Calculated properties

Formula	Case	Method	Remark	Segregation energy E_seg, referenced to the lowest-energy site in bulk Mo (negative means segregation is favorable) [eV]
bicrystal of bcc Mo with interstitial C at the asymmetric Σ33 33.6° boundary (-2 -13 5)∥(-3 -3 2)	ML-potential energy ranking 3 of 76 (1 = lowest energy), solute loading 0.72 atoms per nm²	PBEsol	not checked against measurements	-2.21